DFT results

Within GGA-PBEsol, zirconium on the vanadium site in Sc₂VAlO₆ [R3] (site fraction 1/4) is found to have an energy of substitution of -2.4 eV.
Within SevenNet-0 (machine-learned potential), LiAlSnSe4 [Imma] is found to have a formation energy per atom of -0.8 eV per atom.